DFT results

Compound  Space group  Theory  Result
monoclinic PbCa2SrTe2Se2  P2/m, monoclinic  PET-MAD-S 1.6 (machine-learned potential)  isotropic shear modulus μ (Hill approximation) 26.70 GPa; polycrystalline Young's modulus (Hill) 66.29 GPa; highest Γ-point phonon frequency of the simulation cell 227.2 cm⁻¹; energy of mixing ΔE_mix (reference states: SrCa2PbTe4 and SrCa2PbSe4, both in space group P2/m) 47.39 meV per atom; Poisson's ratio (Hill) 0.241; polycrystalline P-wave velocity 3.878 km s⁻¹
tetragonal CdPb4Te5  I4/m, tetragonal  PET-MAD-S 1.6 (machine-learned potential)  isotropic shear modulus μ (Hill approximation) 19.06 GPa; polycrystalline Young's modulus (Hill) 49.20 GPa; elastic constant C11 80.66 GPa; elastic constant C12 29.42 GPa; elastic constant C13 8.97 GPa; elastic constant C33 96.15 GPa